Simulation summary

Calculations on a freestanding 1.68-nm-thick (100)-oriented thin film of orthorhombic palladium monosilicide (space group Pnma) ([010] transport at 300 K, 24 atomic layers, two Si-terminated surfaces with an as-cut outer Si–Pd interlayer distance of 0.97 Å) with PBEsol on rescaled r²SCAN geometries (remark: not checked against measurements) yield a ballistic conductance per width G/W at -0.2 eV relative to the Fermi level of 9.57 G₀/nm, a ballistic conductance per width G/W at -0.1 eV relative to the Fermi level of 8.87 G₀/nm, a ballistic conductance per width G/W at +0.1 eV relative to the Fermi level of 8.54 G₀/nm and a ballistic conductance per width G/W at +0.2 eV relative to the Fermi level of 8.58 G₀/nm.